Computed values

PbB12H12 in P31c by r2SCAN meta-GGA => electron density-of-states effective mass 2.0 m0, N_c at room temperature 7.2e+19 cm^-3, E_CB2 − E_CB1 0.21 eV, hole mass 4.0 m0, m*_DOS,h 3.9 m0, effective density of states in the valence band at room temperature 1.9e+20 cm^-3
Ga2TlCl8 in C2/m by r²SCAN+rVV10 => shortest Ga–Cl bond length 2.14 angstrom, shortest Tl–Cl bond length 2.81 angstrom
NbTiSe4 in P2/m by r²SCAN+rVV10 => formation energy per atom -1.12 eV/atom
Ni9Ti2Zr in R3m by r2SCAN meta-GGA => average net Bader charge per Zr atom 1.56 e, average net Bader charge per Ti atom 1.48 e, average net Bader charge per Ni atom -0.50 e